Calculations on a neutral missing S atom (VS) (site 3 of 4) in WMo$_2$SnS$_8$ (P-6m2) (48-atom supercell) with r2SCAN+D3(BJ) yield a mean radial shift ⟨Δr⟩ of the defect's first neighbours (negative if inward) of -0.009 Å and a largest atomic shift in the host crystal of 0.081 Å.

Calculations on a neutral Zr-on-vanadium antisite ($\mathrm{Zr_{V}}$) in Zr$_2$V$_3$W (R-3m) (24-atom supercell) with DFT-r2SCAN yield a mean radial shift ⟨Δr⟩ of the defect's first neighbours (negative if inward) of 0.105 Å and a largest atomic shift in the host crystal of 0.113 Å.